{"compound": "hydrogen–oxygen-vacancy complex in the vicinity of the Si(001)–Al₂O₃ interface", "system": "0.2 Å into the amorphous Al2O3 from interface 1, the upper (001) face of Si against Al2O3", "method": "DFT-r2SCAN", "remark": "one site in one model; its depth differs with its charge; the same calculation in HSE06 missed its lab check", "+1/-1 CTL with respect to the VBM of Si [eV]": 0.60}